| compound | system | theory | remark | outward kinetic energy left to the Mo once it has escaped (estimated after a recoil of 9.333 eV) [eV] | outward kinetic energy left to the Mo once it has escaped (estimated after a recoil of 11.99 eV) [eV] |
|---|---|---|---|---|---|
| bare Mo(211) | recoil ejection of Mo from the surface, kick along the outward normal to the Mo atom, which has 12 Mo-Mo bonds to the surface and lies 1.05 Å below the highest atom, 0.97 nm² cell at 0 K | r2SCAN molecular dynamics | not checked against measurements | 0.43 | 3.18 |